an O vacancy with added NH near the interface of amorphous HfO2 on amorphous In2O3, 1.3 Å into the amorphous In2O3 from interface 1
functional: DFT-r2SCAN
remark: one site in one model; one charge is only metastable; the glass itself may hold the carrier; its depth differs with its charge; the same calculation in HSE06 missed its lab check
(+2/+1) charge transition level above the VBM of amorphous In2O3: 1.16 eV